## ZrSi2O6 (C222, #21)
rigid-ion Morse (force field) results
average volume per atom: 17.7 Å³ per atom